Relaxed structures from a DFT study of a Si vacancy near the interface of nitrided SiO2 on the polar faces of 4H-SiC

They can include metastable forms and reference structures, such as a clean host or a free molecule. Learned potentials proposed many of the starting structures, and made any amorphous part.

A periodic cell (C83H3N13O62Si121, charge +1, net moment 1 μB), relaxed in HSE06:
282
Lattice="11.0972 0 0 -0.4268 11.089 0 -0.4669 -0.38 26.8402" pbc="T T T"
C 7.997 0.7 0.563
C 2.038 2.063 0.73
C 3.297 7.297 0.714
C 0.212 7.945 0.705
C 10.136 2.942 0.824
C 6.345 6.515 0.774
C 1.222 5.059 0.887
N 8.385 8.784 0.919
N 5.417 9.564 0.9
N 10.554 10.968 0.926
N 5.017 1.375 0.955
N 7.107 3.606 1.005
N 4.206 4.282 1.002
N 9.257 5.821 1.041
N 2.461 10.247 0.969
Si 9.739 1.132 1.327
Si 5.038 7.853 1.311
Si 10.056 9.286 1.322
Si 7.115 10.005 1.278
Si 1.588 0.323 1.377
Si 6.693 1.899 1.375
Si 3.77 2.587 1.384
Si 0.773 3.332 1.445
Si 2.956 5.516 1.443
Si 8.057 7.074 1.428
Si 2.001 8.549 1.358
Si 4.151 10.755 1.389
Si 8.785 4.134 1.462
Si 5.854 4.775 1.462
Si -0.151 6.247 1.492
C 9.696 1.128 3.234
C 5.007 7.768 3.223
C 10.139 9.233 3.234
C 7.144 10.024 3.208
C 1.591 0.375 3.269
C 6.724 1.85 3.266
C 3.725 2.586 3.279
C 0.757 3.33 3.313
C 8.845 4.083 3.329
C 5.869 4.822 3.327
C 2.894 5.56 3.313
C -0.107 6.283 3.343
C 7.992 7.052 3.303
C 2.004 8.493 3.253
C 4.156 10.728 3.274
Si 6.292 0.133 3.894
Si 3.3 0.864 3.905
Si 0.313 1.6 3.898
Si 8.422 2.346 3.907
Si 5.439 3.082 3.913
Si 2.466 3.823 3.925
Si 10.562 4.557 3.943
Si 7.57 5.324 3.941
Si 4.596 6.056 3.92
Si 1.604 6.781 3.924
Si 9.704 7.533 3.924
Si 6.714 8.293 3.876
Si 3.723 8.999 3.879
Si 0.735 9.734 3.889
Si 8.854 10.48 3.864
C 6.296 0.126 5.796
C 3.306 0.863 5.8
C 0.315 1.599 5.792
C 8.43 2.342 5.801
C 5.446 3.081 5.803
C 2.462 3.822 5.809
C 10.568 4.564 5.828
C 7.573 5.316 5.823
C 4.595 6.051 5.807
C 1.606 6.781 5.816
C 9.708 7.528 5.814
C 6.715 8.273 5.785
C 3.729 8.993 5.787
C 0.745 9.726 5.789
C 8.858 10.467 5.775
Si 1.597 0.361 6.401
Si 9.707 1.099 6.401
Si 6.725 1.849 6.419
Si 3.74 2.588 6.415
Si 0.753 3.324 6.419
Si 8.85 4.076 6.415
Si 5.866 4.811 6.425
Si 2.892 5.548 6.418
Si -0.106 6.3 6.429
Si 7.999 7.042 6.427
Si 5.014 7.773 6.417
Si 2.026 8.503 6.427
Si 10.141 9.245 6.428
Si 7.15 9.987 6.414
Si 4.16 10.719 6.413
C 1.599 0.35 8.283
C 9.707 1.091 8.285
C 6.726 1.851 8.311
C 3.743 2.587 8.3
C 0.754 3.32 8.309
C 8.847 4.081 8.292
C 5.863 4.803 8.317
C 2.895 5.541 8.299
C -0.103 6.307 8.32
C 8.009 7.036 8.325
C 5.02 7.76 8.309
C 2.036 8.499 8.329
C 10.154 9.242 8.336
C 7.154 9.978 8.313
C 4.163 10.715 8.312
Si -0.098 -0.117 8.939
Si 8.003 0.615 8.934
Si 5.016 1.357 8.927
Si 2.048 2.054 8.898
Si 10.107 2.824 8.868
Si 7.15 3.579 8.934
Si 4.159 4.306 8.948
Si 1.184 5.076 8.897
Si 9.294 5.796 8.939
Si 6.301 6.526 8.931
Si 3.316 7.256 8.936
Si 5.443 9.479 8.935
Si 2.45 10.227 8.942
Si 0.344 8.019 8.992
Si 8.445 8.762 8.956
C 10.092 2.82 10.721
C -0.103 -0.108 10.845
C 7.996 0.618 10.834
C 5.011 1.365 10.82
C 2.045 2.027 10.774
C 7.156 3.582 10.833
C 1.182 5.078 10.77
C 9.31 5.796 10.846
C 6.32 6.51 10.822
C 3.331 7.223 10.829
C 5.433 9.463 10.837
C 2.451 10.236 10.846
C 4.156 4.295 10.87
C 8.461 8.77 10.864
C 0.375 8.024 10.963
Si 0.737 3.301 11.15
Si 9.709 1.13 11.434
Si 6.709 1.86 11.435
Si 8.878 4.056 11.43
Si 8.02 7.035 11.429
Si 5.035 7.704 11.441
Si 4.164 10.737 11.421
Si 1.578 0.338 11.527
Si 3.703 2.561 11.463
Si 5.877 4.797 11.47
Si 2.861 5.517 11.466
Si -0.082 6.267 11.492
Si 2.154 8.509 11.533
Si 10.173 9.287 11.52
Si 7.136 9.983 11.451
C 0.716 3.269 12.882
C 9.69 1.165 13.338
C 6.656 1.858 13.307
C 8.01 7.062 13.29
C 7.091 9.992 13.339
C 4.112 10.683 13.303
C 3.639 2.516 13.385
C 8.883 4.038 13.358
C 5.891 4.796 13.387
C 2.838 5.459 13.429
C -0.136 6.241 13.449
C 4.97 7.673 13.351
C 10.201 9.394 13.456
C 1.457 0.219 13.613
Si 3.588 8.911 13.574
Si 6.22 0.131 13.943
Si 0.311 1.782 13.92
Si 8.367 2.343 13.921
Si 2.192 3.629 13.893
Si -0.414 4.307 13.9
Si 7.648 5.327 13.913
Si 6.676 8.25 13.949
Si 3.26 0.756 14.041
Si 5.391 3.083 13.996
Si 9.681 7.622 13.963
Si 8.771 10.559 13.95
Si 4.57 5.944 14.053
C 0.347 9.982 14.166
Si 1.474 6.296 14.259
O 3.07 8.785 15.094
C 0.704 3.285 15.204
H 6.65 8.228 15.428
O 7.889 5.448 15.532
O 3.615 0.887 15.645
O 8.354 2.184 15.557
N 0.509 9.504 15.552
O 8.522 10.737 15.585
N 6.265 0.397 15.685
O 4.542 5.671 15.689
N 9.386 7.797 15.65
N 5.324 3.083 15.753
N 1.533 6.757 15.881
Si 1.875 8.504 16.112
Si 7.883 0.754 16.192
Si 5.014 1.442 16.302
H 0.688 3.277 16.292
Si 8.883 6.35 16.424
Si 10.318 8.886 16.598
Si 4.999 4.49 16.739
O 10.26 5.502 16.728
Si 0.489 6.32 17.205
O 0.048 7.847 17.567
O 2.494 8.714 17.57
O 6.107 5.178 17.712
O 8.157 6.818 17.749
O 7.88 0.887 17.763
O 3.904 3.948 17.839
O 9.709 9.764 17.802
O 4.84 1.518 17.91
Si 6.831 6.362 18.541
O 1.058 5.732 18.601
O 5.92 7.684 18.695
O 0.209 0.724 18.812
Si 3.956 2.605 18.763
O 2.446 2.071 18.953
Si 2.397 8.966 19.17
Si 9.969 10.525 19.209
Si 7.583 0.403 19.267
O 5.993 10.361 19.282
O 2.015 10.522 19.317
Si 1.651 0.821 19.554
Si 5.467 8.874 19.698
O 8.955 -0.235 19.781
O 3.868 8.815 19.784
O 7.415 5.838 19.94
O 1.383 7.926 19.908
Si 0.636 6.473 20.027
O 7.38 1.756 20.115
O 10.101 6.28 20.119
O 4.586 2.783 20.226
O -0.396 9.865 20.53
O 8.91 3.906 20.823
Si 8.783 5.534 20.753
O 6.055 8.516 21.147
O 1.36 0.924 21.153
Si 7.897 2.728 21.315
O 1.181 5.817 21.393
Si 5.117 2.627 21.745
Si 0.179 10.721 21.816
O 6.529 3.415 21.863
O 7.555 10.428 22.136
O 5.451 1.1 22.186
O 8.56 6.103 22.233
O 8.616 1.846 22.468
Si 6.548 9.228 22.496
O 10.479 0.056 22.751
O 3.989 3.14 22.759
O 1.244 9.972 22.78
Si 8.924 0.337 22.978
Si 1.289 5.837 23.006
O 5.308 9.846 23.314
O 7.311 8.153 23.377
O 1.838 4.404 23.467
Si 7.718 6.613 23.494
O 2.341 6.957 23.478
Si 5.273 0.276 23.57
O 6.392 5.71 23.7
O -0.098 6.138 23.762
O 3.706 0.267 23.867
Si 3.169 3.697 24.021
Si 2.023 10.399 24.146
O 8.576 0.025 24.544
O 4.59 7.345 24.708
O 6.119 0.906 24.819
O 4.167 4.721 24.774
Si 5.281 5.883 24.848
O 8.637 6.582 24.802
Si 2.997 7.567 24.812
O 2.564 9.1 24.913
O 1.5 0.167 25.123
O 2.617 2.588 25.061
Si 10.114 6.07 25.115
O -0.055 2.193 25.233
O 8.276 2.37 25.372
Si 7.593 0.877 25.525
O 9.955 4.492 25.488
Si 1.422 1.682 25.689
Si 9.73 2.929 25.846
O 6.098 5.869 26.234
O 2.54 6.761 26.15
O -0.299 7.146 26.154
H 0.788 4.687 26.637

A periodic cell (C83H3N13O62Si121), relaxed in HSE06:
282
Lattice="11.0972 0 0 -0.4268 11.089 0 -0.4669 -0.38 26.8402" pbc="T T T"
C 7.999 0.698 0.568
C 2.047 2.062 0.726
C 3.302 7.291 0.708
C 0.216 7.943 0.696
C 10.142 2.938 0.822
C 6.348 6.515 0.768
C 1.228 5.059 0.884
N 8.387 8.785 0.915
N 5.421 9.563 0.896
N 10.558 10.969 0.921
N 5.022 1.376 0.953
N 7.11 3.606 0.999
N 4.21 4.284 0.997
N 9.26 5.822 1.033
N 2.466 10.248 0.964
Si 9.744 1.131 1.332
Si 5.041 7.852 1.311
Si 10.059 9.286 1.32
Si 7.118 10.004 1.284
Si 1.593 0.324 1.378
Si 6.697 1.901 1.38
Si 3.777 2.588 1.387
Si 0.78 3.331 1.444
Si 2.961 5.516 1.445
Si 8.059 7.075 1.427
Si 2.006 8.549 1.351
Si 4.155 10.756 1.39
Si 8.789 4.134 1.46
Si 5.858 4.776 1.462
Si -0.148 6.248 1.488
C 9.7 1.131 3.232
C 5.01 7.771 3.221
C 2.008 8.495 3.244
C 10.141 9.237 3.228
C 7.146 10.027 3.208
C 1.595 0.379 3.264
C 6.729 1.854 3.265
C 3.731 2.591 3.278
C 0.763 3.332 3.308
C 8.847 4.085 3.322
C 5.873 4.828 3.324
C 2.899 5.563 3.31
C -0.105 6.287 3.335
C 7.993 7.056 3.3
C 4.16 10.731 3.271
Si 6.295 0.138 3.899
Si 3.304 0.868 3.907
Si 0.317 1.603 3.899
Si 8.426 2.35 3.912
Si 5.446 3.088 3.916
Si 2.471 3.829 3.928
Si 10.563 4.559 3.937
Si 7.574 5.328 3.944
Si 4.599 6.062 3.925
Si 1.606 6.784 3.921
Si 9.705 7.537 3.924
Si 6.715 8.297 3.883
Si 3.726 9.004 3.88
Si 0.738 9.738 3.886
Si 8.855 10.486 3.866
C 6.3 0.135 5.796
C 3.311 0.872 5.795
C 0.319 1.605 5.786
C 8.434 2.346 5.802
C 5.458 3.091 5.8
C 2.466 3.833 5.808
C 10.565 4.567 5.811
C 7.579 5.324 5.822
C 4.598 6.062 5.81
C 1.604 6.785 5.805
C 9.706 7.537 5.809
C 6.713 8.282 5.79
C 3.729 9.002 5.782
C 0.745 9.735 5.778
C 8.856 10.479 5.771
Si 1.601 0.368 6.402
Si 9.714 1.107 6.413
Si 6.73 1.856 6.433
Si 3.752 2.599 6.413
Si 0.751 3.334 6.413
Si 8.854 4.079 6.422
Si 5.873 4.822 6.432
Si 2.891 5.562 6.427
Si -0.11 6.299 6.419
Si 7.998 7.051 6.436
Si 5.01 7.784 6.431
Si 2.024 8.508 6.419
Si 10.138 9.259 6.423
Si 7.152 9.998 6.426
Si 4.164 10.728 6.418
C 1.612 0.365 8.275
C 9.721 1.099 8.294
C 6.733 1.857 8.323
C 3.763 2.606 8.281
C 0.751 3.336 8.285
C 8.85 4.081 8.295
C 5.871 4.822 8.317
C 2.891 5.564 8.307
C -0.116 6.3 8.296
C 8.002 7.049 8.331
C 5.007 7.781 8.324
C 2.02 8.504 8.305
C 10.145 9.263 8.316
C 7.156 9.995 8.324
C 4.167 10.726 8.307
Si 5.017 1.365 8.943
Si 2.059 2.088 8.866
Si 10.121 2.831 8.888
Si 7.151 3.589 8.946
Si 4.165 4.329 8.946
Si 1.178 5.082 8.902
Si 9.284 5.798 8.939
Si 0.311 8.017 8.939
Si 2.456 10.225 8.931
Si -0.076 -0.105 8.961
Si 8.022 0.629 8.961
Si 6.288 6.549 8.95
Si 3.296 7.287 8.961
Si 8.446 8.777 8.963
Si 5.444 9.5 8.96
C 2.082 2.095 10.699
C 10.117 2.824 10.743
C 5.006 1.366 10.838
C 7.155 3.593 10.84
C 4.167 4.343 10.846
C 1.174 5.086 10.772
C 9.279 5.79 10.839
C 6.283 6.552 10.843
C 0.294 7.998 10.84
C 2.463 10.195 10.806
C -0.035 -0.098 10.878
C 8.038 0.635 10.863
C 3.276 7.286 10.88
C 8.464 8.785 10.872
C 5.446 9.492 10.862
Si 0.765 3.301 11.194
Si 6.719 1.863 11.447
Si 3.711 2.615 11.449
Si 8.884 4.046 11.449
Si 8.001 7.045 11.428
Si 1.731 0.416 11.517
Si 9.784 1.131 11.495
Si 5.876 4.822 11.474
Si 2.858 5.547 11.475
Si -0.114 6.263 11.474
Si 4.99 7.764 11.491
Si 1.962 8.513 11.473
Si 10.195 9.28 11.492
Si 7.155 10.004 11.475
Si 4.139 10.72 11.459
C 0.769 3.276 12.93
C 6.69 1.867 13.312
C 3.656 2.642 13.344
C 7.974 7.045 13.29
C 4.037 10.727 13.345
C 9.834 1.143 13.406
C 8.911 4.026 13.373
C 5.893 4.821 13.39
C 2.837 5.541 13.4
C -0.152 6.226 13.422
C 4.924 7.744 13.407
C 1.785 8.523 13.422
C 7.145 10.004 13.362
C 10.306 9.255 13.459
Si 6.2 0.153 13.938
Si 3.024 0.946 13.903
Si 8.441 2.319 13.938
Si 2.231 3.797 13.89
Si -0.359 4.367 13.9
Si 7.649 5.3 13.915
Si 9.651 7.512 13.935
Si 3.618 9.019 13.921
Si 5.396 3.102 13.978
Si 4.553 5.973 14.048
Si 6.677 8.271 13.967
Si 8.873 10.55 14.012
Si 1.531 6.659 14.079
C 0.574 9.131 14.118
Si 0.564 1.874 14.174
C 0.777 3.554 15.244
H 6.682 8.232 15.446
O 3.532 0.95 15.539
O 7.901 5.438 15.536
O 3.488 8.893 15.546
N 0.659 9.222 15.477
O 8.352 2.167 15.575
N 9.422 7.756 15.636
O 8.503 10.717 15.625
N 6.226 0.398 15.676
N 5.308 3.08 15.738
O 4.534 5.67 15.688
N 1.616 6.74 15.857
Si 7.843 0.744 16.186
Si 4.927 1.432 16.231
Si 2.125 8.373 16.211
H 0.793 3.609 16.33
Si 8.908 6.316 16.433
Si 10.406 8.762 16.604
Si 4.983 4.475 16.719
O 10.276 5.458 16.734
Si 0.55 6.243 17.161
O -0.007 7.708 17.625
O 6.098 5.158 17.7
O 8.146 6.814 17.737
O 2.395 8.628 17.745
O 9.968 9.827 17.715
O 7.823 0.869 17.764
O 3.903 3.934 17.845
O 4.76 1.472 17.853
Si 6.824 6.336 18.527
O 1.115 5.692 18.593
Si 3.95 2.575 18.74
O 5.887 7.641 18.724
O 0.184 0.776 18.92
O 2.442 2.07 19.019
Si 7.575 0.316 19.244
Si 10.009 10.505 19.189
Si 2.356 8.939 19.317
O 5.937 10.324 19.297
O 1.988 10.507 19.417
Si 1.645 0.833 19.63
O 8.496 10.638 19.643
Si 5.441 8.832 19.728
O 7.42 5.792 19.919
O 3.843 8.778 19.896
Si 0.639 6.404 20.014
O 1.338 7.887 20.024
O 10.107 6.204 20.099
O 7.461 1.64 20.153
O 4.635 2.724 20.192
O -0.403 9.87 20.553
Si 8.784 5.48 20.733
O 8.918 3.852 20.814
O 1.361 0.926 21.233
O 6.079 8.486 21.16
Si 7.926 2.666 21.321
O 1.174 5.724 21.383
Si 5.131 2.582 21.721
O 6.551 3.353 21.849
Si 0.181 10.7 21.848
O 7.59 10.409 22.125
O 5.452 1.057 22.184
O 8.565 6.057 22.214
O 8.65 1.821 22.501
Si 6.584 9.207 22.497
O 4 3.112 22.729
O 10.492 0.01 22.806
O 1.253 9.932 22.791
Si 8.937 0.307 23.005
Si 1.293 5.79 22.991
O 5.355 9.825 23.333
O 7.355 8.129 23.367
O 1.852 4.368 23.475
Si 7.737 6.581 23.477
O 2.339 6.921 23.46
Si 5.29 0.247 23.576
O 6.405 5.69 23.688
O -0.088 6.103 23.756
O 3.724 0.218 23.874
Si 3.191 3.661 24.005
Si 2.031 10.365 24.155
O 8.562 -0.013 24.56
O 4.589 7.315 24.672
O 6.122 0.901 24.821
O 4.193 4.683 24.755
Si 5.292 5.861 24.835
O 8.649 6.547 24.79
Si 2.996 7.528 24.797
O 2.559 9.058 24.918
O 2.643 2.55 25.046
O 1.514 0.145 25.126
Si 10.127 6.048 25.111
O -0.04 2.174 25.231
O 8.293 2.346 25.367
Si 7.594 0.863 25.536
O 9.969 4.471 25.488
Si 1.438 1.664 25.688
Si 9.744 2.91 25.847
O 2.559 6.723 26.142
O -0.294 7.137 26.143
O 6.098 5.87 26.225
H 0.799 4.686 26.635

A periodic cell (C83H3N13O62Si121, charge -1, net moment 1 μB), relaxed in HSE06:
282
Lattice="11.0972 0 0 -0.4268 11.089 0 -0.4669 -0.38 26.8402" pbc="T T T"
C 7.992 0.705 0.558
C 2.033 2.065 0.733
C 3.289 7.294 0.703
C 0.205 7.948 0.691
C 10.132 2.943 0.819
C 6.336 6.521 0.764
N 5.01 1.382 0.947
C 1.217 5.063 0.884
N 8.376 8.791 0.908
N 5.408 9.57 0.89
N 10.547 10.974 0.919
N 7.097 3.613 0.993
N 4.197 4.289 0.996
N 9.249 5.827 1.028
N 2.453 10.254 0.964
Si 9.732 1.137 1.327
Si 5.027 7.858 1.303
Si 1.994 8.554 1.346
Si 10.048 9.291 1.314
Si 7.106 10.012 1.275
Si 1.58 0.328 1.379
Si 6.686 1.907 1.368
Si 3.763 2.593 1.384
Si 0.768 3.336 1.444
Si 2.948 5.521 1.445
Si 8.047 7.08 1.42
Si 4.142 10.763 1.385
Si 8.778 4.14 1.452
Si 5.844 4.782 1.456
Si -0.159 6.254 1.483
C 9.686 1.139 3.227
C 4.995 7.779 3.213
C 1.994 8.501 3.24
C 10.128 9.243 3.222
C 7.131 10.035 3.198
C 1.581 0.384 3.264
C 6.714 1.861 3.255
C 3.716 2.596 3.274
C 0.749 3.339 3.306
C 8.833 4.093 3.313
C 5.859 4.834 3.317
C 2.885 5.57 3.308
C -0.118 6.293 3.33
C 7.98 7.062 3.29
C 4.145 10.739 3.266
Si 6.279 0.146 3.892
Si 3.29 0.875 3.906
Si 0.302 1.61 3.897
Si 8.41 2.358 3.903
Si 5.431 3.095 3.912
Si 2.457 3.835 3.925
Si 10.55 4.567 3.934
Si 7.559 5.334 3.935
Si 4.586 6.069 3.919
Si 1.593 6.792 3.92
Si 9.691 7.544 3.916
Si 6.701 8.304 3.873
Si 3.712 9.011 3.877
Si 0.725 9.743 3.885
Si 8.841 10.492 3.858
C 6.279 0.145 5.787
C 3.294 0.88 5.793
C 0.303 1.614 5.783
C 8.414 2.358 5.79
C 5.437 3.101 5.795
C 2.451 3.84 5.802
C 10.55 4.576 5.806
C 7.56 5.331 5.809
C 4.584 6.07 5.8
C 1.591 6.797 5.804
C 9.69 7.544 5.797
C 6.698 8.29 5.775
C 3.714 9.01 5.779
C 0.73 9.742 5.777
C 8.839 10.487 5.758
Si 1.585 0.376 6.403
Si 9.692 1.117 6.398
Si 6.71 1.867 6.425
Si 3.733 2.607 6.416
Si 0.738 3.343 6.412
Si 8.836 4.092 6.414
Si 5.855 4.831 6.431
Si 2.88 5.569 6.421
Si -0.126 6.311 6.415
Si 7.981 7.056 6.424
Si 4.999 7.792 6.425
Si 2.011 8.519 6.428
Si 10.12 9.265 6.415
Si 7.131 10.007 6.412
Si 4.144 10.736 6.42
C 1.588 0.374 8.275
C 9.691 1.114 8.27
C 6.709 1.871 8.309
C 3.741 2.613 8.286
C 0.737 3.35 8.285
C 8.83 4.099 8.281
C 5.852 4.831 8.314
C 2.883 5.569 8.291
C -0.13 6.318 8.285
C 7.985 7.052 8.309
C 5 7.787 8.309
C 2.011 8.518 8.318
C 10.121 9.269 8.301
C 7.128 10.005 8.299
C 4.143 10.735 8.31
Si -0.115 -0.095 8.931
Si 7.99 0.638 8.938
Si 4.999 1.374 8.945
Si 2.039 2.094 8.878
Si 10.096 2.848 8.867
Si 7.135 3.602 8.943
Si 1.169 5.109 8.892
Si 9.273 5.815 8.94
Si 8.411 8.78 8.935
Si 4.149 4.336 8.955
Si 6.278 6.556 8.954
Si 3.298 7.285 8.956
Si 0.296 8.03 8.951
Si 5.423 9.504 8.954
Si 2.434 10.243 8.956
C 2.05 2.091 10.723
C 10.088 2.847 10.711
C 1.171 5.127 10.747
C -0.11 -0.083 10.823
C 7.991 0.645 10.829
C 4.993 1.372 10.835
C 7.142 3.608 10.831
C 9.279 5.813 10.835
C 6.284 6.556 10.845
C 3.296 7.274 10.848
C 0.281 8.029 10.848
C 8.408 8.788 10.813
C 5.416 9.495 10.85
C 4.153 4.339 10.857
C 2.424 10.238 10.858
Si 0.737 3.351 11.139
Si 9.713 1.155 11.439
Si 6.701 1.883 11.444
Si 8.871 4.077 11.444
Si 8.002 7.062 11.45
Si 1.589 0.413 11.477
Si 3.705 2.61 11.464
Si 5.87 4.834 11.487
Si 2.85 5.553 11.502
Si -0.114 6.293 11.502
Si 4.992 7.762 11.51
Si 1.987 8.5 11.475
Si 10.12 9.293 11.455
Si 7.125 10.01 11.461
Si 4.137 10.731 11.473
C 0.73 3.375 12.859
C 9.728 1.195 13.335
C 6.684 1.896 13.309
C 8.02 7.072 13.31
C 2.123 8.313 13.297
C 9.943 9.284 13.298
C 7.111 10.03 13.341
C 1.636 0.648 13.354
C 3.697 2.623 13.367
C 8.906 4.065 13.357
C 5.914 4.843 13.396
C 2.835 5.499 13.437
C -0.121 6.268 13.444
C 4.994 7.731 13.43
C 4.134 10.714 13.36
Si 6.253 0.171 13.945
Si 0.342 1.883 13.888
Si 8.405 2.376 13.927
Si 2.215 3.742 13.879
Si -0.371 4.415 13.902
Si 7.673 5.35 13.93
Si 3.339 0.888 14.011
Si 5.425 3.142 13.989
Si 9.715 7.6 14.005
Si 6.724 8.278 13.976
Si 3.69 8.986 13.973
Si 8.817 10.583 13.963
Si 4.558 5.972 14.063
Si 1.563 6.728 14.128
C 0.735 3.318 15.171
O 7.961 5.464 15.538
H 6.74 8.284 15.455
O 3.641 0.988 15.627
O 8.382 2.208 15.565
O 3.47 8.945 15.575
O 8.545 10.762 15.586
N 6.302 0.425 15.684
N 5.376 3.111 15.748
O 4.557 5.675 15.7
N 9.545 7.77 15.706
N 1.605 6.797 15.881
N 0.763 9.489 16.126
Si 7.92 0.77 16.191
Si 5.058 1.474 16.284
H 0.72 3.283 16.258
Si 2.079 8.498 16.334
Si 9.02 6.312 16.437
Si 5.003 4.492 16.737
O 10.366 5.387 16.671
Si -0.556 8.754 16.797
Si 0.604 6.221 17.188
O 6.104 5.156 17.733
O 7.908 0.877 17.772
O 3.906 3.91 17.828
O 8.233 6.712 17.763
O -0.068 7.551 17.835
O 2.677 8.263 17.835
O 4.921 1.517 17.901
O 9.664 9.57 17.926
Si 6.883 6.324 18.526
O 1.158 5.58 18.612
Si 3.976 2.56 18.734
O 5.98 7.658 18.701
O 0.278 0.574 18.808
O 2.512 1.917 18.91
Si 9.984 10.424 19.236
Si 7.621 0.382 19.269
Si 2.497 8.778 19.327
O 2.079 10.342 19.335
O 6.05 10.318 19.317
Si 1.73 0.657 19.511
Si 5.547 8.82 19.739
O 9.01 -0.18 19.822
O 7.428 5.79 19.947
Si 0.677 6.346 19.997
O 3.965 8.759 20.014
O 7.359 1.721 20.137
O 10.139 6.169 20.143
O 1.45 7.791 20.098
O 4.568 2.77 20.219
O -0.407 9.79 20.599
Si 8.797 5.489 20.753
O 8.9 3.86 20.864
O 1.453 0.82 21.12
O 6.241 8.448 21.146
Si 7.877 2.691 21.331
O 1.178 5.639 21.39
Si 5.093 2.598 21.729
Si 0.211 10.682 21.819
O 6.507 3.375 21.885
O 5.415 1.067 22.171
O 8.562 6.089 22.231
O 7.648 10.382 22.183
O 8.591 1.823 22.503
Si 6.627 9.189 22.505
O 10.546 0.12 22.763
O 3.965 3.111 22.752
O 1.244 9.926 22.82
Si 8.982 0.334 23
Si 1.28 5.771 22.983
O 5.345 9.811 23.258
Si 5.29 0.227 23.544
O 1.822 4.367 23.546
Si 7.728 6.58 23.496
O 2.33 6.906 23.455
O 7.331 8.128 23.454
O 6.396 5.682 23.693
O -0.098 6.115 23.75
O 3.736 0.194 23.905
Si 3.174 3.66 24.033
Si 2.03 10.354 24.17
O 8.642 0.024 24.574
O 4.573 7.309 24.679
O 6.154 0.859 24.785
O 4.188 4.676 24.778
Si 5.282 5.858 24.835
O 8.636 6.518 24.814
Si 2.978 7.513 24.791
O 2.542 9.041 24.936
O 1.518 0.136 25.149
O 2.644 2.538 25.073
Si 10.127 6.047 25.106
O -0.048 2.164 25.235
O 8.278 2.368 25.37
Si 7.614 0.864 25.516
O 9.988 4.47 25.491
Si 1.43 1.657 25.696
Si 9.74 2.912 25.843
O 2.543 6.708 26.141
O -0.3 7.142 26.139
O 6.093 5.875 26.225
H 0.791 4.689 26.635
